Formula, System, Functional, Lowest q = 0 optical phonon frequency ν_opt (minus sign if imaginary) [cm⁻¹]
1T-silicon ditelluride, -1% strain applied along the [11-20] axis, BEEF-vdW, 77.70